Calculated properties

gaseous Si(iBu)Cl3, name: trichloro(isobutyl)silane
functional: G0W0@ωB97X-D3(BJ)//ωB97X-D3(BJ)
binding energy of occupied level 7, counted from the highest, with levels of like energy grouped: 13.1 eV
binding energy of occupied level 8, counted from the highest, with levels of like energy grouped: 13.5 eV
binding energy of occupied level 9, counted from the highest, with levels of like energy grouped: 14.0 eV
binding energy of occupied level 10, counted from the highest, with levels of like energy grouped: 14.4 eV
binding energy of occupied level 11, counted from the highest, with levels of like energy grouped: 14.7 eV
binding energy of occupied level 12, counted from the highest, with levels of like energy grouped: 15.2 eV

gaseous SeOF, name: fluorooxoselenium
functional: G0W0@ωB97X-D3(BJ)//ωB97X-D3(BJ)
remark: not checked against measurements
binding energy of occupied level 7, counted from the highest, with levels of like energy grouped: 16.1 eV
binding energy of occupied level 8, counted from the highest, with levels of like energy grouped: 16.4 eV
binding energy of occupied level 9, counted from the highest, with levels of like energy grouped: 17.0 eV
binding energy of occupied level 10, counted from the highest, with levels of like energy grouped: 21.8 eV
binding energy of occupied level 11, counted from the highest, with levels of like energy grouped: 22.7 eV
binding energy of occupied level 12, counted from the highest, with levels of like energy grouped: 31.1 eV

gaseous Ta(NtBu)H2, name: (tert-butylimido)dihydridotantalum
functional: G0W0@ωB97X-D3(BJ)//ωB97X-D3(BJ)
remark: not checked against measurements
binding energy of occupied level 7, counted from the highest, with levels of like energy grouped: 12.5 eV
binding energy of occupied level 8, counted from the highest, with levels of like energy grouped: 13.1 eV
binding energy of occupied level 9, counted from the highest, with levels of like energy grouped: 13.9 eV
binding energy of occupied level 10, counted from the highest, with levels of like energy grouped: 15.2 eV
binding energy of occupied level 11, counted from the highest, with levels of like energy grouped: 15.4 eV
binding energy of occupied level 12, counted from the highest, with levels of like energy grouped: 17.7 eV

gaseous SiCl(NH3), name: amminechlorosilicon
functional: G0W0@ωB97X-D3(BJ)//ωB97X-D3(BJ)
remark: not checked against measurements
binding energy of occupied level 7, counted from the highest, with levels of like energy grouped: 16.2 eV
binding energy of occupied level 8, counted from the highest, with levels of like energy grouped: 16.6 eV
binding energy of occupied level 9, counted from the highest, with levels of like energy grouped: 18.9 eV
binding energy of occupied level 10, counted from the highest, with levels of like energy grouped: 24.1 eV
binding energy of occupied level 11, counted from the highest, with levels of like energy grouped: 30.0 eV

gaseous Zn(OiPr), name: isopropoxozinc
functional: G0W0@ωB97X-D3(BJ)//ωB97X-D3(BJ)
remark: not checked against measurements
binding energy of occupied level 7, counted from the highest, with levels of like energy grouped: 13.8 eV
binding energy of occupied level 8, counted from the highest, with levels of like energy grouped: 14.6 eV
binding energy of occupied level 9, counted from the highest, with levels of like energy grouped: 15.0 eV
binding energy of occupied level 10, counted from the highest, with levels of like energy grouped: 15.8 eV
binding energy of occupied level 11, counted from the highest, with levels of like energy grouped: 17.2 eV
binding energy of occupied level 12, counted from the highest, with levels of like energy grouped: 17.3 eV

gaseous NiCl2(OH2), name: aquadichloronickel
functional: G0W0@ωB97X-D3(BJ)//ωB97X-D3(BJ)
remark: not checked against measurements
binding energy of occupied level 7, counted from the highest, with levels of like energy grouped: 11.5 eV
binding energy of occupied level 8, counted from the highest, with levels of like energy grouped: 11.8 eV
binding energy of occupied level 9, counted from the highest, with levels of like energy grouped: 12.0 eV
binding energy of occupied level 10, counted from the highest, with levels of like energy grouped: 12.1 eV
binding energy of occupied level 11, counted from the highest, with levels of like energy grouped: 12.2 eV
binding energy of occupied level 12, counted from the highest, with levels of like energy grouped: 12.4 eV

gaseous BiBr2, name: bismuth dibromide
functional: G0W0@ωB97X-D3(BJ)//ωB97X-D3(BJ)
remark: not checked against measurements
binding energy of occupied level 7, counted from the highest, with levels of like energy grouped: 12.4 eV
binding energy of occupied level 8, counted from the highest, with levels of like energy grouped: 18.3 eV
binding energy of occupied level 9, counted from the highest, with levels of like energy grouped: 19.2 eV
binding energy of occupied level 10, counted from the highest, with levels of like energy grouped: 23.6 eV
binding energy of occupied level 11, counted from the highest, with levels of like energy grouped: 24.2 eV

gaseous Zr(NEtMe)4, name: tetrakis(ethylmethylamido)zirconium (TEMAZ)
functional: G0W0@ωB97X-D3(BJ)//ωB97X-D3(BJ)
remark: not checked against measurements
binding energy of occupied level 7, counted from the highest, with levels of like energy grouped: 12.6 eV
binding energy of occupied level 8, counted from the highest, with levels of like energy grouped: 12.8 eV
binding energy of occupied level 9, counted from the highest, with levels of like energy grouped: 13.2 eV
binding energy of occupied level 10, counted from the highest, with levels of like energy grouped: 13.6 eV
binding energy of occupied level 11, counted from the highest, with levels of like energy grouped: 13.6 eV
binding energy of occupied level 12, counted from the highest, with levels of like energy grouped: 14.1 eV

gaseous AsH2(OiPr), name: isopropoxyarsine
functional: G0W0@ωB97X-D3(BJ)//ωB97X-D3(BJ)
binding energy of occupied level 7, counted from the highest, with levels of like energy grouped: 13.9 eV
binding energy of occupied level 8, counted from the highest, with levels of like energy grouped: 15.1 eV
binding energy of occupied level 9, counted from the highest, with levels of like energy grouped: 15.6 eV
binding energy of occupied level 10, counted from the highest, with levels of like energy grouped: 16.3 eV
binding energy of occupied level 11, counted from the highest, with levels of like energy grouped: 19.2 eV

gaseous P(NH2)2, name: diamidophosphorus
functional: G0W0@ωB97X-D3(BJ)//ωB97X-D3(BJ)
remark: not checked against measurements
binding energy of occupied level 7, counted from the highest, with levels of like energy grouped: 14.6 eV
binding energy of occupied level 8, counted from the highest, with levels of like energy grouped: 17.0 eV
binding energy of occupied level 9, counted from the highest, with levels of like energy grouped: 17.4 eV
binding energy of occupied level 10, counted from the highest, with levels of like energy grouped: 18.9 eV
binding energy of occupied level 11, counted from the highest, with levels of like energy grouped: 19.4 eV
binding energy of occupied level 12, counted from the highest, with levels of like energy grouped: 26.8 eV

gaseous VO2Cl, name: chlorodioxovanadium
functional: G0W0@ωB97X-D3(BJ)//ωB97X-D3(BJ)
remark: not checked against measurements
binding energy of occupied level 7, counted from the highest, with levels of like energy grouped: 14.2 eV
binding energy of occupied level 8, counted from the highest, with levels of like energy grouped: 14.6 eV
binding energy of occupied level 9, counted from the highest, with levels of like energy grouped: 15.0 eV
binding energy of occupied level 10, counted from the highest, with levels of like energy grouped: 25.0 eV
binding energy of occupied level 11, counted from the highest, with levels of like energy grouped: 29.0 eV

gaseous TeI, name: tellurium monoiodide
functional: G0W0@ωB97X-D3(BJ)//ωB97X-D3(BJ)
remark: not checked against measurements
binding energy of occupied level 7, counted from the highest, with levels of like energy grouped: 11.8 eV
binding energy of occupied level 8, counted from the highest, with levels of like energy grouped: 18.2 eV
binding energy of occupied level 9, counted from the highest, with levels of like energy grouped: 19.1 eV
binding energy of occupied level 10, counted from the highest, with levels of like energy grouped: 22.2 eV

gaseous WF6(thf), name: hexafluoro(tetrahydrofuran)tungsten
functional: G0W0@ωB97X-D3(BJ)//ωB97X-D3(BJ)
remark: not checked against measurements
binding energy of occupied level 7, counted from the highest, with levels of like energy grouped: 14.2 eV
binding energy of occupied level 8, counted from the highest, with levels of like energy grouped: 14.5 eV
binding energy of occupied level 9, counted from the highest, with levels of like energy grouped: 15.0 eV
binding energy of occupied level 10, counted from the highest, with levels of like energy grouped: 15.2 eV
binding energy of occupied level 11, counted from the highest, with levels of like energy grouped: 15.3 eV
binding energy of occupied level 12, counted from the highest, with levels of like energy grouped: 15.6 eV

gaseous C2H5Cl, name: chloroethane
functional: G0W0@ωB97X-D3(BJ)//ωB97X-D3(BJ)
remark: not checked against measurements
binding energy of occupied level 7, counted from the highest, with levels of like energy grouped: 20.7 eV
binding energy of occupied level 8, counted from the highest, with levels of like energy grouped: 23.9 eV
binding energy of occupied level 9, counted from the highest, with levels of like energy grouped: 26.8 eV

gaseous ScCl2(NHMe), name: dichloro(methylamido)scandium
functional: G0W0@ωB97X-D3(BJ)//ωB97X-D3(BJ)
remark: not checked against measurements
binding energy of occupied level 7, counted from the highest, with levels of like energy grouped: 12.7 eV
binding energy of occupied level 8, counted from the highest, with levels of like energy grouped: 14.6 eV
binding energy of occupied level 9, counted from the highest, with levels of like energy grouped: 15.3 eV
binding energy of occupied level 10, counted from the highest, with levels of like energy grouped: 16.4 eV
binding energy of occupied level 11, counted from the highest, with levels of like energy grouped: 21.9 eV
binding energy of occupied level 12, counted from the highest, with levels of like energy grouped: 23.9 eV

gaseous phenol
functional: G0W0@ωB97X-D3(BJ)//ωB97X-D3(BJ)
binding energy of occupied level 7, counted from the highest, with levels of like energy grouped: 14.6 eV
binding energy of occupied level 8, counted from the highest, with levels of like energy grouped: 15.1 eV
binding energy of occupied level 9, counted from the highest, with levels of like energy grouped: 15.9 eV
binding energy of occupied level 10, counted from the highest, with levels of like energy grouped: 16.9 eV
binding energy of occupied level 11, counted from the highest, with levels of like energy grouped: 18.2 eV
binding energy of occupied level 12, counted from the highest, with levels of like energy grouped: 19.7 eV

gaseous Ge(OH), name: hydroxogermanium
functional: G0W0@ωB97X-D3(BJ)//ωB97X-D3(BJ)
remark: not checked against measurements
binding energy of occupied level 7, counted from the highest, with levels of like energy grouped: 17.8 eV
binding energy of occupied level 8, counted from the highest, with levels of like energy grouped: 18.1 eV
binding energy of occupied level 9, counted from the highest, with levels of like energy grouped: 30.8 eV

gaseous SeH(SiMe3), name: hydrido(trimethylsilyl)selenium
functional: G0W0@ωB97X-D3(BJ)//ωB97X-D3(BJ)
binding energy of occupied level 7, counted from the highest, with levels of like energy grouped: 14.7 eV
binding energy of occupied level 8, counted from the highest, with levels of like energy grouped: 15.9 eV

gaseous Rh(NH2)2, name: diamidorhodium
functional: G0W0@ωB97X-D3(BJ)//ωB97X-D3(BJ)
remark: not checked against measurements
binding energy of occupied level 7, counted from the highest, with levels of like energy grouped: 9.8 eV
binding energy of occupied level 8, counted from the highest, with levels of like energy grouped: 9.9 eV
binding energy of occupied level 9, counted from the highest, with levels of like energy grouped: 10.6 eV
binding energy of occupied level 10, counted from the highest, with levels of like energy grouped: 12.7 eV
binding energy of occupied level 11, counted from the highest, with levels of like energy grouped: 14.6 eV
binding energy of occupied level 12, counted from the highest, with levels of like energy grouped: 14.9 eV

gaseous CoF(OH), name: fluoro(hydroxo)cobalt
functional: G0W0@ωB97X-D3(BJ)//ωB97X-D3(BJ)
remark: not checked against measurements
binding energy of occupied level 7, counted from the highest, with levels of like energy grouped: 12.5 eV
binding energy of occupied level 8, counted from the highest, with levels of like energy grouped: 13.4 eV
binding energy of occupied level 9, counted from the highest, with levels of like energy grouped: 13.6 eV
binding energy of occupied level 10, counted from the highest, with levels of like energy grouped: 13.9 eV
binding energy of occupied level 11, counted from the highest, with levels of like energy grouped: 13.9 eV
binding energy of occupied level 12, counted from the highest, with levels of like energy grouped: 14.8 eV

gaseous Cr(CO)4(PMe3), name: tetracarbonyl(trimethylphosphine)chromium
functional: G0W0@ωB97X-D3(BJ)//ωB97X-D3(BJ)
remark: not checked against measurements
binding energy of occupied level 7, counted from the highest, with levels of like energy grouped: 13.6 eV
binding energy of occupied level 8, counted from the highest, with levels of like energy grouped: 14.2 eV
binding energy of occupied level 9, counted from the highest, with levels of like energy grouped: 14.5 eV
binding energy of occupied level 10, counted from the highest, with levels of like energy grouped: 14.5 eV
binding energy of occupied level 11, counted from the highest, with levels of like energy grouped: 14.6 eV
binding energy of occupied level 12, counted from the highest, with levels of like energy grouped: 14.9 eV

gaseous NiCl2(SMe2), name: dichloro(dimethyl sulfide)nickel
functional: G0W0@ωB97X-D3(BJ)//ωB97X-D3(BJ)
remark: not checked against measurements
binding energy of occupied level 7, counted from the highest, with levels of like energy grouped: 11.2 eV
binding energy of occupied level 8, counted from the highest, with levels of like energy grouped: 11.3 eV
binding energy of occupied level 9, counted from the highest, with levels of like energy grouped: 11.4 eV
binding energy of occupied level 10, counted from the highest, with levels of like energy grouped: 11.5 eV
binding energy of occupied level 11, counted from the highest, with levels of like energy grouped: 11.7 eV
binding energy of occupied level 12, counted from the highest, with levels of like energy grouped: 11.8 eV

gaseous IrOF2, name: difluorooxoiridium
functional: G0W0@ωB97X-D3(BJ)//ωB97X-D3(BJ)
remark: not checked against measurements
binding energy of occupied level 7, counted from the highest, with levels of like energy grouped: 15.6 eV
binding energy of occupied level 8, counted from the highest, with levels of like energy grouped: 16.1 eV
binding energy of occupied level 9, counted from the highest, with levels of like energy grouped: 16.5 eV
binding energy of occupied level 10, counted from the highest, with levels of like energy grouped: 16.9 eV
binding energy of occupied level 11, counted from the highest, with levels of like energy grouped: 17.3 eV
binding energy of occupied level 12, counted from the highest, with levels of like energy grouped: 17.6 eV

gaseous AsHF, name: fluorohydridoarsenic
functional: G0W0@ωB97X-D3(BJ)//ωB97X-D3(BJ)
remark: not checked against measurements
binding energy of occupied level 7, counted from the highest, with levels of like energy grouped: 20.1 eV
binding energy of occupied level 8, counted from the highest, with levels of like energy grouped: 21.0 eV
binding energy of occupied level 9, counted from the highest, with levels of like energy grouped: 36.3 eV